transition-state theory on optB88-vdW//r2SCAN+rVV10 predicts that (cyclopentadienyl)tris(dimethylamido)hafnium adsorbed on a full inhibitor layer of aniline (bound by aniline + OH* → C6H6N* + H2O; 4.2 per nm²), less one molecule per cell, on amorphous HfO2 with 6.7 OH per nm² (1.19 nm² cell) (remark: not checked against measurements; one patch of a glass that a learned potential made; with estimated vibrations) has an Arrhenius E_des for intact molecular desorption at 250 °C of 0.95 eV, a log10 of the first-order rate constant for molecular desorption in s⁻¹ at 150 °C of 7.7, a log10 of the first-order rate constant for molecular desorption in s⁻¹ at 250 °C of 9.9 and a log10 of the first-order rate constant for molecular desorption in s⁻¹ at 350 °C of 11.4.
r2SCAN+rVV10 gives a slab of Pca2_1 Hf₀.₅Zr₀.₅O₂(001) in contact on both sides with the Si face of short-circuited CoSi₂(001) electrodes (12 cation planes thick, ordered alloy, fluorite-type CoSi2 strained to fit the film, abrupt single-domain model, polarization counted from cubic fluorite, at the interface that the polarization points toward) (remark: not checked against measurements; the electrode is strained by up to 5.1%) a number of contacts per unit area between film O and electrode Si atoms of 7.6 per nm², a minimum O(film)–Si(electrode) interatomic distance d_min of 1.73 Å, a mean separation of film O and electrode Si atoms in contact across the interface of 1.73 Å, a number of contacts per unit area between film Hf and electrode Si atoms of 15.1 per nm², a minimum Hf(film)–Si(electrode) interatomic distance d_min of 2.82 Å and a mean separation of film Hf and electrode Si atoms in contact across the interface of 2.96 Å.
r2SCAN meta-GGA gives an O vacancy occupied by a single H atom in amorphous In-Ga-Zn-O (In:Ga:Zn = 1:3:2) (site-averaged) (remark: a learned potential made the glass; not checked against measurements; leaves out levels buried in the valence band, so may be too shallow; some of its traps are shallow in r2SCAN, and may ionise in a larger cell) an occupied Kohn–Sham defect level relative to the CBM, q = -1 of -0.55 eV.
r2SCAN meta-GGA gives GaN:Sc (25 cat%), layered hexagonal structure with the layers fixed flat (stress-free, Ga₃₆Sc₁₂N₄₈ SQS supercell, one configuration) an a of 3.417 Å and a unit-cell parameter c of 4.599 Å.
r2SCAN+rVV10 gives the reaction O-H* + HfI4 → O-HfI3* + HI on OH/NH-covered β-Si₃N₄(0001), with 6.0 OH nm⁻² and 6.0 NH nm⁻² (1.50 nm² of surface per supercell) (remark: the slab has a lower form) a Bader charge of the reacting O atom at the transition state of -1.45 e, a Bader charge of the reacting H atom at the transition state of 0.24 e, a Bader charge of the reacting Hf atom at the transition state of 2.18 e and a Bader charge of the reacting I atom at the transition state of -0.24 e.
GGA-PBEsol predicts that LaPdSb (space group P6₃/mmc) (r2SCAN-relaxed structure) (remark: without dispersion, so weakly bound layers or chains may lie too far apart) has a ballistic conductance per unit area across the (0001) plane of 0.0468 ×10¹⁵ S/m², a ballistic conductance per unit area across the (101̄0) plane of 0.0805 ×10¹⁵ S/m², a ballistic conductance per unit area across the (112̄0) plane of 0.0807 ×10¹⁵ S/m² and a ballistic conductance per unit area across the (101̄1) plane of 0.0758 ×10¹⁵ S/m².
LAK predicts that Y occupying one Hf site in a monoclinic HfO₂(010) stack with Mo(110) top and bottom electrodes and extra O at an areal density of 5.6 nm⁻² (interface #1, 3.0 Å from the electrode's outermost atomic layer, in the monoclinic phase of HfO₂, CN = 7 (O), 9.4×10¹³/cm²) (remark: one site in one model; includes another atom's leaving its site; another form of the defect shifts it differently; only its sign was checked against measurements) has a change in electron barrier height, ΔΦB,n (positive = higher EWF) of 0.04 eV.
r2SCAN meta-GGA gives a Zn atom (bonded to 5 O; 3.85 Å from the defect) at an O vacancy (charge +2; the missing O was bonded to 3 In and 2 Zn; nearest metals In at 2.5 Å, In at 2.5 Å, Zn at 2.5 Å, In at 2.6 Å and Zn at 2.7 Å) in amorphous In-Zn-O with In:Zn = 1:5 (remark: not checked against measurements; a learned potential made the glass; without the cell's charged background, about 0.2 eV higher per unit of positive charge; with the core hole its sign may differ) an initial-state Zn 1s core-level shift (CLS) from the mean Zn binding energy in the defect-free film of 0.18 eV and a Zn 1s binding energy shift without final-state effects, relative to the same atom in the absence of the defect of 0.04 eV.
ωB97X-D3(BJ) gives gaseous B2(OH)4⁺ (doublet, cation of: tetrahydroxydiboron) (remark: the ion is at best metastable) a length of the B–O bond of 1.315 Å, a length of the O–H bond of 0.969 Å and a R_B–B of 2.084 Å.
RPBE + transition-state theory with r2SCAN vibrations predicts that Al₂Y (space group Fd3̄m) (Y-rich by 0.2 at.%) (remark: the same calculation in r2SCAN missed its lab check on diffusion in compounds; a lower path may exist) has a local Arrhenius slope −kB ∂ln D/∂(1/T) at 300 °C for net-transport, non-tracer D of whole formula units of 1.78 eV, a base-10 logarithm of the diffusion coefficient for net transport of the compound as whole formula units, non-tracer, in cm²/s, at 100 °C of -28.4, a base-10 logarithm of the diffusion coefficient for net transport of the compound as whole formula units, non-tracer, in cm²/s, at 300 °C of -20.0 and a base-10 logarithm of the diffusion coefficient for net transport of the compound as whole formula units, non-tracer, in cm²/s, at 400 °C of -17.7.
rev-vdW-DF2 predicts that the band of the O-H stretch of OH bonded to Si (the higher in wavenumber of 2 such; one mode per cell) at the reacting site before the step O-SiH2I* + H2O → O-SiH2(OH)* + HI (earlier: SiH2I2 binds at O-H and loses I as HI) on Q³ α-cristobalite SiO₂(101) surface (4.9 SiOH nm⁻²) (computational cell 1.6 nm² in area) has a ⟨d⟩ of the stretching bonds of 0.971 Å.
r2SCAN meta-GGA predicts that P42/nmc tetragonal Hf₀.₅Zr₀.₅O₂, Ba on 3.12% of cation sites, compensating O vacancies on 1.56% of O sites (epitaxial constraint: polar phase (001), biaxial strain -2%, orientation of lowest energy for this phase, 1 SQS, Zr₁₆Hf₁₅BaO₆₃) (remark: the same calculation in r2SCAN+rVV10 missed its lab check; the tetragonal cell is distorted, and is tetragonal only on average) has an average low-frequency dielectric constant at constant strain of 33.6, an out-of-plane static dielectric constant at fixed strain, with the fourfold axis along the film normal of 24.3, a minimum principal value of the static relative permittivity tensor at fixed strain of 24.3, a middle principal static relative permittivity at fixed strain of 34.0 and a largest eigenvalue of the static dielectric tensor at fixed strain of 42.7.
r2SCAN+rVV10//rev-vdW-DF2 predicts that SiH₃SiH₂SiH₂ dissociation into SiH₂SiH₂ and SiH₃ on the Ni-terminated (100) surface of δ-Ni₂Si (lattice axes b < a < c) (remark: the same calculation in rev-vdW-DF2 missed its lab check; an adsorbate has partly split; an earlier saddle may be higher) has a forward activation barrier from the adsorbed reactant of 0.11 eV.
rev-vdW-DF2//r2SCAN+rVV10 gives tetraisopropoxohafnium adsorbed on a full inhibitor layer of (dimethylamino)trimethylsilane (bound by SiMe3(NMe2) → SiC5H14N* + ½ H2; 2.0 per nm²) on bare (110) face of tungsten (1.48 nm² of surface per supercell) (remark: not checked against measurements) a molecular adsorption energy (negative if bound) of -0.73 eV.
ωB97M-V//PBE0-D3(BJ) gives the gas-phase reaction SnH2(OMe2) → SnH2 + Me2O (remark: not checked against measurements) a BDE at 298 K of 64.6 kJ/mol, a ΔG (298 K, 1 bar) of 26 kJ/mol, a ΔG (500 K, 1 bar) of -1 kJ/mol and a ΔG (700 K, 1 bar) of -27 kJ/mol.
r2SCAN-D4//ωB97X-D3(BJ) gives gaseous RuF2(CO)4 (name: tetracarbonyldifluororuthenium) (remark: not checked against measurements) an ionization energy without geometry relaxation of 9.65 eV, an adiabatic ionization potential of 9.36 eV, a vertical electron affinity of 1.08 eV, an EA_ad (anion is a loosely bound fragment complex) of 1.75 eV and a VDE (anion optimizes to a loose complex of fragments) of 3.21 eV.